Simulation summary

| compound | case | method | remark | result |
|---|---|---|---|---|
| amorphous In-Ga-Zn-O (In:Ga:Zn = 10:1:1) | Ga atom (neighbours O at 1.80, 1.87 and 1.90 Å; H at 1.59 Å; nearest metal In at 3.03 Å; 1.59 Å from the defect) at an O vacancy holding one H (charge -1; as H on metal; the missing O was bonded to 2 In and 1 Ga; nearest metals Ga at 2.0 Å, In at 2.7 Å, In at 3.0 Å, In at 3.1 Å and In at 3.4 Å) | LAK on r2SCAN geometries | such values missed their lab check; a learned potential made the glass; it may ionize in a larger cell; metals trap two of the electrons, and in HSE06 such forms are almost never as stable as charge +1; includes a lasting rearrangement of the glass | C_Q(⁷¹Ga) -18.0 MHz; asymmetry parameter η of the electric field gradient tensor 0.43 |
| InGaZnO4 in the amorphous phase | Ga atom (bonded to 5 O; 3.52 Å from the defect) at an O vacancy holding one H (charge +1; as H on metal; the missing O was bonded to 3 In and 1 Ga; nearest metals In at 2.2 Å, Ga at 2.3 Å, In at 2.3 Å, In at 2.7 Å and Ga at 3.6 Å) | HSE06 on r2SCAN geometries | such values missed their lab check; a learned potential made the glass | C_Q(⁷¹Ga) -16.0 MHz |
| amorphous Ga2O3 | Ga atom (bonded to 5 O; 3.40 Å from the defect) at interstitial H (charge -1; as a hydroxyl; nearest metals Ga at 2.4 Å, Ga at 2.4 Å, Ga at 2.8 Å, Ga at 3.2 Å and Ga at 3.4 Å) | LAK on r2SCAN geometries | such values missed their lab check; a learned potential made the glass; metals trap two of the electrons, and in HSE06 such forms are almost never as stable as charge +1; includes a lasting rearrangement of the glass | C_Q(⁷¹Ga) -23.5 MHz |
| amorphous In-Ga-Zn-O (In:Ga:Zn = 2:1:1) | Ga atom (neighbours O at 1.82, 1.88 and 1.88 Å; H at 1.63 Å; nearest metal Zn at 3.15 Å; 1.63 Å from the defect) at an O vacancy holding one H (charge -1; as H on metal; the missing O was bonded to 2 Ga and 1 Zn; nearest metals Ga at 1.7 Å, Ga at 1.9 Å, Zn at 2.4 Å, Ga at 2.6 Å and Ga at 3.7 Å) | HSE06 on r2SCAN geometries | such values missed their lab check; a learned potential made the glass; the structure isn't a minimum in HSE06; metals trap two of the electrons, and in HSE06 such forms are almost never as stable as charge +1 | C_Q(⁷¹Ga) -14.2 MHz; asymmetry parameter η of the electric field gradient tensor 0.81 |
| amorphous In-Ga-Zn-O (In:Ga:Zn = 1:3:2) | Ga atom (bonded to 4 O; 3.86 Å from the defect) at an O vacancy holding one H (charge +1; as H on metal; the missing O was bonded to 2 Ga and 1 Zn; nearest metals Ga at 1.7 Å, Zn at 1.9 Å, Ga at 2.1 Å, Ga at 2.9 Å and In at 3.5 Å) | LAK on r2SCAN geometries | such values missed their lab check; a learned potential made the glass | C_Q(⁷¹Ga) 11.0 MHz |
| amorphous In-Ga-Zn-O (In:Ga:Zn = 3:2:1) | Ga atom (bonded to 4 O; 3.85 Å from the defect) at an O vacancy (charge 0; the missing O was bonded to 2 In and 2 Ga; nearest metals In at 1.9 Å, Ga at 2.2 Å, In at 2.3 Å, Ga at 2.4 Å and In at 2.9 Å) | HSE06 on r2SCAN geometries | such values missed their lab check; a learned potential made the glass; the sign means little, as η is near 1 | C_Q(⁷¹Ga) -15.9 MHz |
| amorphous In-Ga-Zn-O (In:Ga:Zn = 2:3:1) | Ga atom (bonded to 5 O; 3.53 Å from the defect) at an O vacancy (charge 0; the missing O was bonded to 1 In and 2 Ga; nearest metals Ga at 1.4 Å, Ga at 1.7 Å, In at 2.3 Å, Ga at 3.5 Å and Zn at 3.6 Å) | HSE06 on r2SCAN geometries | such values missed their lab check; a learned potential made the glass | C_Q(⁷¹Ga) 15.7 MHz |
| Ga-Zn-O in the amorphous phase (Ga:Zn at. ratio 2:1) | Ga atom (bonded to 5 O; 3.91 Å from the defect) at an O vacancy holding one H (charge +1; as H on metal; the missing O was bonded to 3 Ga; nearest metals Ga at 1.8 Å, Ga at 2.0 Å, Ga at 2.3 Å, Zn at 3.2 Å and Ga at 3.3 Å) | LAK on r2SCAN geometries | such values missed their lab check; a learned potential made the glass | C_Q(⁷¹Ga) -18.1 MHz |
| amorphous In-Ga-Zn-O (In:Ga:Zn = 1:2:1) | Ga atom (bonded to 4 O; 3.85 Å from the defect) at an O vacancy (charge 0; the missing O was bonded to 1 In, 2 Ga and 1 Zn; nearest metals Ga at 1.6 Å, In at 1.7 Å, Ga at 2.1 Å, Zn at 2.5 Å and Zn at 3.6 Å) | LAK on r2SCAN geometries | such values missed their lab check; a learned potential made the glass | C_Q(⁷¹Ga) -8.6 MHz |
| amorphous In-Ga-Zn-O (In:Ga:Zn = 1:1:2) | Ga atom (bonded to 4 O; 3.16 Å from the defect) at interstitial H (charge +1; as a hydroxyl; nearest metals Ga at 2.4 Å, Zn at 2.6 Å, Zn at 2.8 Å, Ga at 2.8 Å and In at 3.0 Å) | r2SCAN meta-GGA | such values missed their lab check; a learned potential made the glass | C_Q(⁷¹Ga) -18.2 MHz; asymmetry parameter η of the electric field gradient tensor 0.73 |
| Ga-Zn-O in the amorphous phase (Ga:Zn at. ratio 5:1) | Ga atom (bonded to 4 O; 3.42 Å from the defect) at an O vacancy holding one H (charge -1; as H on metal; the missing O was bonded to 3 Ga; nearest metals Ga at 1.3 Å, Ga at 2.0 Å, Ga at 2.4 Å, Ga at 3.0 Å and Ga at 3.5 Å) | r2SCAN meta-GGA | such values missed their lab check; a learned potential made the glass; metals trap two of the electrons, and in HSE06 such forms are almost never as stable as charge +1 | C_Q(⁷¹Ga) 41.8 MHz; asymmetry parameter η of the electric field gradient tensor 0.28 |
| amorphous In-Ga-Zn-O (In:Ga:Zn = 1:1:4) | Ga atom (bonded to 4 O; 3.79 Å from the defect) at an O vacancy (charge 0; the missing O was bonded to 1 In, 1 Ga and 2 Zn; nearest metals Ga at 1.6 Å, Zn at 1.7 Å, In at 2.4 Å, Zn at 2.6 Å and Zn at 3.3 Å) | HSE06 on r2SCAN geometries | such values missed their lab check; a learned potential made the glass | C_Q(⁷¹Ga) 11.5 MHz |
| amorphous In-Ga-Zn-O (In:Ga:Zn = 4:2:3) | Ga atom (bonded to 4 O at 1.80 to 1.86 Å), sample 6, generated by quenching, no defect introduced | r2SCAN with semicore states | such values missed their lab check; a learned potential made the glass | C_Q(⁷¹Ga) 16.1 MHz |
| In-Ga-O in the amorphous phase (In:Ga at. ratio 1:5) | Ga atom (bonded to 4 O; 3.84 Å from the defect) at an O vacancy holding one H (charge +1; as H on metal; the missing O was bonded to 1 In and 2 Ga; nearest metals Ga at 1.8 Å, In at 2.2 Å, Ga at 2.3 Å, Ga at 3.4 Å and Ga at 3.7 Å) | HSE06 on r2SCAN geometries | such values missed their lab check; a learned potential made the glass | C_Q(⁷¹Ga) 14.3 MHz |
| amorphous In-Ga-Zn-O (In:Ga:Zn = 1:3:6) | Ga atom (bonded to 4 O and 1 H; to 4 O without the defect; 1.90 Å from the defect) at an O vacancy holding one H (charge -1; as H on metal; the missing O was bonded to 2 Ga and 2 Zn; nearest metals Ga at 1.3 Å, Zn at 1.8 Å, Zn at 2.0 Å, Zn at 3.1 Å and Ga at 3.6 Å) | LAK on r2SCAN geometries | such values missed their lab check; a learned potential made the glass; metals trap two of the electrons, and in HSE06 such forms are almost never as stable as charge +1; includes a lasting rearrangement of the glass | C_Q(⁷¹Ga) 13.9 MHz |
| amorphous In-Ga-Zn-O (In:Ga:Zn = 2:2:1) | Ga atom (bonded to 4 O at 1.82 to 1.85 Å), sample 8, generated by quenching, no defect introduced | r2SCAN meta-GGA | such values missed their lab check; a learned potential made the glass | C_Q(⁷¹Ga) 13.9 MHz; asymmetry parameter η of the electric field gradient tensor 0.36 |